First-principles data

LiHf4As3 (P-31m) / DFT-r2SCAN / density ρ 10.99 g/cm³ / energy above the convex hull of competing phases 177 meV atom⁻¹ / E_coh per atom 5.26 eV/atom / density of states at the Fermi level 0.65 per eV per atom
Ga2RuO6 (Pmc21, no. 26) / DFT-r2SCAN / density ρ 5.48 g/cm³ / energy above the convex hull of competing phases 74 meV atom⁻¹ / E_coh per atom 4.71 eV/atom
HfMnNiZn2Ge4 (P-4m2, no. 115) / DFT-r2SCAN / density ρ 8.24 g/cm³ / energy above the convex hull of competing phases 149 meV atom⁻¹ / E_coh per atom 3.80 eV/atom / density of states at the Fermi level 0.41 per eV per atom
Ta2O2N (P-3, no. 147) / DFT-r2SCAN / density ρ 11.64 g/cm³ / energy above the convex hull of competing phases 112 meV atom⁻¹ / E_coh per atom 7.45 eV/atom / density of states at the Fermi level 0.09 per eV per atom
TiWS4 (P63/mmc, no. 194) / DFT-r2SCAN / density ρ 5.12 g/cm³ / energy above the convex hull of competing phases 37 meV atom⁻¹ / E_coh per atom 5.24 eV/atom / density of states at the Fermi level 0.14 per eV per atom
monoclinic dicopper tin trisulfide / r2SCAN+rVV10 / density ρ 4.80 g/cm³ / energy above the convex hull of competing phases 21 meV atom⁻¹ / E_coh per atom 3.92 eV/atom [observed: density = 4.708 g/cm³ (monoclinic, X-ray density)]
Ca3Sb (I-4, no. 82) / DFT-r2SCAN / density ρ 2.93 g/cm³ / energy above the convex hull of competing phases 75 meV atom⁻¹ / E_coh per atom 2.92 eV/atom / density of states at the Fermi level 0.37 per eV per atom
Nb4Mn4Fe9Os3Ge4 (R3, no. 146) / r2SCAN+rVV10 / density ρ 9.82 g/cm³ / energy above the convex hull of competing phases 46 meV atom⁻¹ / E_coh per atom 5.49 eV/atom / density of states at the Fermi level 0.39 per eV per atom
Os3O5(OH) (Pmn21) / DFT-r2SCAN / density ρ 11.20 g/cm³ / energy above the convex hull of competing phases 133 meV atom⁻¹ / E_coh per atom 5.26 eV/atom / density of states at the Fermi level 0.29 per eV per atom
Mo2MnIr9 (P63/mmc) / r2SCAN+rVV10 / density ρ 19.31 g/cm³ / E_coh per atom 7.30 eV/atom / density of states at the Fermi level 0.596 per eV per atom
Rb2CrTe2 (Cmce, no. 64) / r2SCAN+rVV10 / density ρ 4.52 g/cm³ / E_coh per atom 2.81 eV/atom / density of states at the Fermi level 0.232 per eV per atom
Nb3V2O8 (P-1, no. 2) / DFT-r2SCAN / density ρ 5.83 g/cm³ / energy above the convex hull of competing phases 62 meV atom⁻¹ / E_coh per atom 6.56 eV/atom